Calculated properties

monoclinic HfO2, (Ta_Hf–H_i) defect complex, charge -1, spin 1/2, about C1 symmetry, nucleus: Hf with 7 O at 2.07 to 2.25 Å, 3.49 Å from the atom with the most spin by r²SCAN on HSE06 geometries (remark: hardly checked against measurements for such a metal; the isotropic part lacks core polarization) => isotropic ¹⁷⁷Hf hyperfine coupling a 7.90 MHz, axial ¹⁷⁷Hf hyperfine coupling b (A∥ = a + 2b) 0.32 MHz
HfZrO4 in Pc, Al on Zr's site next to Si on Hf's site, polar orthorhombic phase, Hf and Zr in alternate (001) planes, charge 0, spin 1/2, about C1 symmetry, nucleus: Hf with 7 O at 2.00 to 2.74 Å, 2.74 Å from the atom with the most spin by HSE06 (remark: a lower, rearranged state exists; the isotropic part lacks core polarization) => isotropic ¹⁷⁷Hf hyperfine coupling a -4.90 MHz, axial ¹⁷⁷Hf hyperfine coupling b (A∥ = a + 2b) 0.16 MHz